Pd5VSi [No. 123] by DFT-LDA (remark: doubtful: it includes the strain energy of another functional's geometry) -> formation energy -0.4 eV/atom
MnMg6As2 [No. 143] by MACE-MPA-0 (machine-learned potential) -> formation energy -0.1 eV/atom
CoFeSc2 [No. 123] by SCAN (remark: doubtful: it includes the strain energy of another functional's geometry) -> formation energy -0.1 eV/atom
Pd3Pt3Y2 [No. 47] by GGA-PBEsol -> formation energy -0.9 eV/atom
AgPtF6 [No. 148], started as R-3 by r²SCAN -> formation energy -1.4 eV/atom
ScSbGa2O6 [R3] by MACE-MPA-0 (machine-learned potential) -> formation energy -2.2 eV/atom
RuMnGe [No. 194] by r²SCAN (remark: doubtful) -> formation energy -0.2 eV/atom
CrZnO2 [R-3m] by r²SCAN -> formation energy -1.7 eV/atom
NOFCl2 [P21/c] by SevenNet-l3i5 (machine-learned potential) (remark: doubtful: it includes the strain energy of another functional's geometry) -> formation energy 0.0 eV/atom
Pb4MgS5 [I4] by GGA-PBEsol -> formation energy -0.7 eV/atom
Al6CoWNb [No. 3] by GGA-PBEsol -> formation energy -0.2 eV/atom
ZnAgSeH [No. 166] by PET-OMAD-S (machine-learned potential) -> formation energy 0.0 eV/atom